| formula | space group | case | theory | remark | heat of formation [eV/atom] | experiment |
|---|---|---|---|---|---|---|
| In2SeS | R3m, #160 | - | PBEsol+D3(BJ) | - | -0.5 | - |
| ZnCo2Ge | Fm-3m, #225 | - | r²SCAN | doubtful | 0.0 | - |
| Ge2Ga2Te5 | P-3m1, #164 | - | MACE-MPA-0 (machine-learned potential) | doubtful: it includes the strain energy of another functional's geometry | -0.2 | - |
| CsAgO | I4/mmm | started as I4/mmm | PW91 | doubtful: it includes the strain energy of another functional's geometry | -0.8 | - |
| WMo2NbTe8 | Pm, #6 | - | rSCAN | doubtful: it includes the strain energy of another functional's geometry | -0.3 | - |
| Pt2Bi3 | P6_3/mmc, #194 | - | r²SCAN | - | -0.2 | - |
| CrVTe4 | P-6m2, #187 | - | SevenNet-0 (machine-learned potential) | doubtful: it includes the strain energy of another functional's geometry | -0.2 | - |
| MgSn3O4 | Cm | - | GGA-PBE | - | -1.5 | - |
| 15R-ZnS | R3m | - | r²SCAN | doubtful: it includes the strain energy of another functional's geometry | -1.0 | ZnS (cubic, F-43m): formation enthalpy -205.2 kJ/mol (298 K) |
| Mn3ISn2N | R3m | - | GGA-PBEsol | - | 0.0 | - |
| CdCu2O3 | P3m1 | - | WC | doubtful: it includes the strain energy of another functional's geometry | -0.6 | - |
| MgIn2As2 | R-3m | - | GGA-PBE | - | -0.3 | - |
| HfSSe | - | 2D slab | PET-MAD-S 1.6+D3(BJ) (machine-learned potential) | - | -1.6 | - |
| InAl3P4 | R3m, #160 | - | PET-OMAD-S (machine-learned potential) | - | -0.5 | - |
| Ca2HfZrO6 | Fm-3m, #225 | - | MACE-MPA-0 (machine-learned potential) | - | -3.3 | - |
| NbI4 | P4/mcc, #124 | - | GGA-PBE | - | -0.5 | NbI4 (Cmc21): formation enthalpy -260 kJ/mol |
| Si5Ge3Sn2 | R3m | - | GGA-PBEsol | - | 0.1 | - |
| Zr10AlCd6Sn | P-31m, #162 | - | vdW-DF-cx | - | -0.1 | - |
| PbTiO2Se | P4mm, #99 | - | MS2 | doubtful: it includes the strain energy of another functional's geometry | -1.8 | - |
| IrPt2NiSi4 | Pm, #6 | - | MACE-MPA-0 (machine-learned potential) | - | -0.7 | - |
| LaBiAl2O6 | P42/mcm | - | GGA-PBE | doubtful: it includes the strain energy of another functional's geometry | -2.7 | - |
| Ga2NP | P3m1, #156 | - | AM05 | - | -0.3 | - |
| IrCu2Al | Cmmm, #65 | - | vdW-DF-cx | doubtful: it includes the strain energy of another functional's geometry | -0.1 | - |
| Ba3ZrPb2O9 | P-3m1, #164 | - | GGA-PBEsol | - | -2.3 | - |